Calculated properties

Within harmonic transition-state theory on RPBE//rev-vdW-DF2, the reaction CH3C(O)CHCCH2* + O* → CH3C(O)CHCCH* + OH* on Mo(321) is found to have a log10 of the forward rate constant in s⁻¹ at 200 °C, per site at unit coverages of 2.7, a log10 of the forward rate constant in s⁻¹ at 300 °C, per site at unit coverages of 4.6, a log10 of the forward rate constant in s⁻¹ at 400 °C, per site at unit coverages of 5.9 and a log10 of the reverse rate coefficient in s⁻¹ per surface site at 300 °C, for unit coverages of the reacting species of -0.9.

Within G₀W₀@r2SCAN + r2SCAN relaxation energies, Ta incorporated on the Hf sublattice (TaHf) in tetragonal HfSiO4 (hafnium silicate) (I4_1/amd, no. 141) (remark: spin-orbit coupling matters here, and is left out; less sure for a partly filled d or f shell; the host's gap may be too narrow; not converged with the cell's size; not checked against measurements) is found to have an ε(+/0) − E_v of 5.09 eV.

the gas-phase protolysis MoH2Cp2 + HCl → MoHCp2Cl + H2 was studied in transition-state theory with Eckart tunneling on r2SCAN-D4//ωB97X-D3(BJ) (remark: the same calculation in ωB97M-V missed its lab check on rates), where its log10 rate constant (cm3 molecule-1 s-1, 100 °C, high-P limit) equals -26.6, its log10 rate constant (cm3 molecule-1 s-1, 200 °C, high-P limit) equals -23.6, its log10 rate constant (cm3 molecule-1 s-1, 300 °C, high-P limit) equals -21.6 and its log10 rate constant (cm3 molecule-1 s-1, 400 °C, high-P limit) equals -20.2.

Within r2SCAN+rVV10 with HSE06 band edges, an interstitial C atom (C_i) in alpha-germanium selenide (optimal growth conditions for doping, C at 0 eV on a chemical-potential scale where the pure element is 0) (remark: a lower state may be missing; not converged with the cell's size; not checked against measurements) is found to have a formation energy at the VBM for charge state 0 of 3.70 eV.

Within vdW-DF2, adsorbed SiH4 on bare Cu(110) (molecular adsorption, coverage 0.93 nm⁻²) (remark: the same calculation in r2SCAN+rVV10 missed its lab check; at best metastable, as a reacted form is lower in r2SCAN+rVV10) is found to have an electronic adsorption energy ΔE_ads, exothermic negative of -0.20 eV.

The ligand transfer F* + AlCl(CH3)2 → Cl* + AlF(CH3)2, which hands Cl to a top Zn atom (originally bonded to 4 F and 1 O) on F-terminated wurtzite ZnO(10-10) with 11.9 F/nm² (1.34 nm² surface cell) was studied in transition-state theory on rev-vdW-DF2//r2SCAN+rVV10 (remark: r2SCAN+rVV10 missed its lab check on barriers; a higher saddle may lie on the way; a lower path may exist; the products lie above the transition state; the surface is metastable, as it has a lower form), where its log10 of the kinetic constant in s⁻¹ for the adsorbed molecule passing over the barrier at 150 °C equals 8.7, its log10 of the kinetic constant in s⁻¹ for the adsorbed molecule passing over the barrier at 250 °C equals 9.5 and its log10 of the kinetic constant in s⁻¹ for the adsorbed molecule passing over the barrier at 350 °C equals 9.9.

Within r2SCAN+rVV10, a free-standing (011) slab of monoclinic (P21/c) ZrO2 with 8 cation layers (1 O replaced by 2 F apiece on each surface per 38 Å² cell) (remark: the same calculation in HSE06 missed its lab check; the k-mesh can miss a band edge) is found to have an IE from the bulk valence band edge (two-face mean) of 8.22 eV.

gaseous GaCl(OH2)⁺ (doublet, cation of: aquachlorogallium) was studied in ωB97X-D3(BJ), where its zero-point energy equals 0.699 eV, its lowest normal-mode frequency (harmonic) equals 121 1/cm and its highest harmonic vibrational frequency equals 3839 1/cm.

The band of the bend of OH bonded to Si (mixed with the Si-O stretch of OH bonded to Si; one mode per cell) at the reacting site before the step O-HfCl3* + H2S → O-HfCl2(SH)* + HCl (earlier: HfCl4 binds at O-H and loses Cl as HCl) on (101) surface of α-cristobalite SiO2 with 4.9 Q³ silanols/nm² (cell area 1.6 nm²) was studied in r2SCAN+rVV10 (remark: not checked against measurements), where its IR intensity per cell with the field normal to the surface equals 49 km/mol.

Within DD-RSH-CAM, Co on Zn's site in ZnInGaO4 (R3m) is found to have a nearest-neighbour Co–O distance, charge state 0 of 2.01 Å and a displacement of Co from the lattice site in charge state 0 of 0.06 Å.

Within r2SCAN+rVV10, La-substituted wurtzite AlN (8.33% cation-site substitution) ((0001) growth plane, +1% biaxial strain, disorder represented by a single quasi-random Al44La4N48 supercell) (remark: this method missed its lab check) is found to have a high-frequency relative permittivity ε_∞ perpendicular to c of 4.69 and an extraordinary component of the high-frequency dielectric tensor, E ∥ c of 4.82.

An interstitial Li atom (Li_i) in monoclinic hafnium oxide (total magnetic moment 1 μB for q = 0 and 0 μB for q = -1) was studied in hybrid DFT (HSE06) (remark: one charge is never the lowest (negative U); the host also self-traps holes; such values missed their lab check), where its PL band width W(0 K) for hole capture by the -1 state equals 0.48 eV.

the gas-phase reaction Hf(MeCp)(OtBu)3 → Hf(MeCp)(OH)(OtBu)2 + Me2C=CH2 was studied in PBE0-D3(BJ), where its magnitude of the imaginary vibrational frequency at the first-order saddle point equals 1516 1/cm, its C···H separation in the TS structure for the bond undergoing scission equals 1.251 Å, its O···C separation in the TS structure for the bond undergoing scission equals 2.156 Å and its r‡(O···H), forming equals 1.423 Å.

the cleavage of the Ga–P bond by HF in water for the Ga(OH)2(H2O)-PH2 cluster model of GaP (6 additional explicit water molecules, 1 M etchant, pathway in which the metal first binds the incoming group) was studied in ωB97M-V/SMD//B3LYP-D4 (remark: this method missed its lab check; the change with temperature is unreliable; the metal has fewer neighbors than in many solids, so may react far more easily than its film; the metal may hold too few waters; ωB97M-V's barriers on metals are below measured ones), where its Gibbs free energy barrier at 80 °C (largest rise from the reactants or any preceding minimum) equals 72.4 kJ/mol and its log10(k_Eyring/s⁻¹) per bond at 80 °C with 1 mol/L etchant equals 2.2.

Within ωB97X-D3(BJ), gaseous aniline is found to have a sum of Hirshfeld atomic charges in the NH2 group of 0.04 e, a charge from Hirshfeld population analysis on the C atom with no H attached of 0.03 e, an algebraically smallest Hirshfeld charge of an individual CH moiety of -0.03 e and a most positive Hirshfeld fragment charge of any CH unit of 0.00 e.

Within r2SCAN+rVV10, one Cr adatom on free-standing graphene with a ring vacancy, i.e. six atoms of one hexagon missing (remark: not checked against measurements; the atom falls into the opening, which then holds it; leaving the opening costs more) is found to have a penetration barrier through the sheet from the landing site of 0.00 eV.

An O atom (of a hydroxyl; neighbours In at 2.23 Å (which has 6 O), In at 2.28 Å (6 O), In at 2.38 Å (6 O), In at 2.58 Å (6 O); H at 0.970 Å; 0.97 Å from the defect) at interstitial H (charge +1; as a hydroxyl; nearest metals In at 2.5 Å, In at 2.5 Å, In at 2.6 Å, In at 2.7 Å and In at 2.8 Å) in am-In2O3 was studied in r2SCAN with a full core hole (remark: such values missed their lab check; a learned potential made the glass), where its O K-edge XAS onset shift vs. the same atom in the defect-free structure equals 2.22 eV and its O K-edge absorption centroid shift relative to the same atom without the defect equals 1.09 eV.

The open [11-2] step on the (111) surface of NiSi2 (nickel disilicide) (CaF2-type, no reconstruction, vicinal (021) with 3.8 Å wide terraces ending in a complete Si-Ni-Si trilayer, step one trilayer high, lowest-energy edge (PBEsol, mid-range μ), minimum edge CN = 6 on Si, +1 Si per period vs. bulk plus terraces) was studied in RPBE on rescaled PBEsol geometries (remark: such dipoles came out smaller than the few measured ones), where its dipole moment per step-edge period μ_step (positive for a work function decrease) equals -0.212 D.

The reaction Si-CH3 + H2O → Si-OH + CH4 of one molecule with one Si-CH3 bond in methylated silica glass (SiCOH) with three Si atoms per methyl group (simulation cell Si30C10O55H30) (attack at the Si of one SiO3C1 unit, 1.83 Å bond picked for low saddle-point energy, leaving C attached to 3 H and 1 Si at 110°, 111° and 112° to this bond) was studied in r2SCAN+rVV10 (remark: barely checked against measurements; the glass is a bond-switching model; probably about 0.2 eV too low, to judge by coupled cluster on molecules), where its transition state energy E_TS (referenced to the free gas and pristine glass) equals 1.40 eV and its barrier height from the molecule's lowest-energy configuration adjacent to the bond equals 1.42 eV.

Off-center Cl on Mo's site in Mo3Al (Pm-3n) was studied in DFT-PBEsol (remark: not checked against measurements), where its ΔE_f relative to the most stable Cl site (Mo-rich limit set by E_f = 0 for a native defect) equals 1.23 eV, its ΔE_f relative to the most stable Cl site (Al-rich limit set by E_f = 0 for a native defect) equals 0.00 eV and its ΔE_f relative to the most stable Cl site (midpoint chemical potentials) equals 0.00 eV.

the gas-phase dissociative ionization e⁻ + BH(OMe)2 → B(OMe)2⁺ + H + 2 e⁻ was studied in CCSD(T)//ωB97X-D3(BJ) (remark: not checked against measurements), where its reaction threshold energy from thermochemistry at 0 K equals 10.60 eV.

Within optB88-vdW//r2SCAN+rVV10, tetrakis(tert-butoxo)hafnium adsorbed on clean W(110) (1.48 nm² supercell) (remark: not checked against measurements) is found to have an adsorption energy of the intact molecule, negative when bound of -2.88 eV.

Within r2SCAN-D4//PBE0-D3(BJ), the gas-phase reaction Sb(SiMe3)3 + H2O → Sb(SiMe3)2(OH) + SiHMe3 (remark: not checked against measurements; the barrier from the reactants' complex may be much higher) is found to have a single-step enthalpy barrier at 298 K from separated reactants of 202.2 kJ/mol.

The Ge–C complex (GeSi–CN) in beta-silicon nitride (charge 0, spin 1/2, on the N site with 3 Si at a mean 1.73 Å, about Cs symmetry, nucleus: Si with 3 N at 1.73 Å and 1 C at 1.80 Å, 1.8 Å from the atom with the most spin, mean of 2 alike) was studied in r2SCAN on HSE06 geometries (remark: the isotropic part lacks core polarization), where its isotropic hyperfine interaction with the ²⁹Si nucleus equals 38.2 MHz and its ²⁹Si anisotropic hyperfine parameter b (with A∥ = a + 2b) equals -1.31 MHz.

A Zn atom (bonded to 4 O at 1.93 to 2.06 Å) in amorphous In-Ga-Zn oxide (In:Ga:Zn = 4:2:3) (defect-free, quenched sample 4) was studied in HSE06 on r2SCAN geometries (remark: such values missed their lab check; a learned potential made the glass), where its ⁶⁷Zn quadrupolar coupling constant C_Q equals 24.0 MHz.

P incorporated on the Ga sublattice (PGa) in corundum-type gallium oxide (BTE-RTA at 300 K, neutral defect density of 1e20 cm^-3) was studied in PBEsol (partly with r2SCAN force constants) + T-matrix and Boltzmann transport (remark: the same calculation in r2SCAN missed its lab check), where its cut-off frequency below which phonon modes account for 50% of the lattice heat conduction equals 2.4 THz and its phonon MFP at 50% thermal conductivity accumulation equals 63 nm.

The band of the symmetric Si-H stretch of SiH2 bonded to Cl and Si (one mode per cell) at the reacting site after the step SiH2Cl2(g) → SiH2Cl* + Cl* (at the two atoms of one dimer (bare Si and bare Si)) on otherwise H-terminated Si(001)-2×1 (cell area 2.4 nm²) was studied in rev-vdW-DF2 (remark: not checked against measurements; the product may have lower forms), where its IR intensity per cell with the field normal to the surface equals 4.2 km/mol.

Within harmonic transition-state theory on rev-vdW-DF2, the reaction HCOOH* → HCOO* + H* on Ir(111) precovered with 11.6 F per nm² (1.03 nm² cell) (remark: this method missed its lab check on clean surfaces' barriers; the barrier may be too high, as the path starts above the reactants' lowest state) is found to have a log10 of the forward rate coefficient in s⁻¹ at 200 °C of 3.9, a log10 of the forward rate coefficient in s⁻¹ at 300 °C of 5.4, a log10 of the forward rate coefficient in s⁻¹ at 400 °C of 6.5 and a log10 of the reverse rate coefficient in s⁻¹ per surface site at 300 °C, for unit coverages of the reacting species of 4.5.

CH3C(C)CCH3 on Ru(0001) was studied in r2SCAN+rVV10//rev-vdW-DF2 (remark: the same calculation in rev-vdW-DF2 missed its lab check), where its formation energy relative to CH4(g) and H2(g) equals 3.78 eV.

Within ωB97M-V//ωB97X-D3(BJ), gaseous Ni(PF3)2 (name: bis(trifluorophosphine)nickel) (remark: not checked against measurements) is found to have a vertical electron affinity (VEA) of 0.52 eV.

SnO2:Hf (P42/mnm, 2.08% of Sn sites, [Hf] = 5.7×10²⁰ cm⁻³) (neutral dopants on a regular lattice, r2SCAN cell of the dopant-free crystal, SOC off) was studied in TASK on r2SCAN geometries (remark: not checked against measurements), where its E_V(doped) − E_V(undoped) with the host cores aligned equals -0.001 eV, its Bloch spectral weight of the VB edge equals 100 %, its fraction of the valence band edge state on hafnium equals 0.0 %, its doping-induced conduction band edge shift (aligned at the host cores) equals 0.079 eV, its CBM spectral weight equals 98 % and its Hf character at the bottom of the conduction band equals 0.4 %.

Within rev-vdW-DF2, the reaction Ni(acac)* → Ni* + acac* on Al/Ni-terminated NiAl(110) precovered with 6.4 O per nm² (0.94 nm² cell, acac: acetylacetonate) (remark: this method missed its lab check on clean surfaces' barriers; the surface itself rearranges; the saddle has no imaginary mode on a rigid slab; the search may have missed a lower arrangement of the layer) is found to have an activation energy from the adsorbed reactant of 0.64 eV.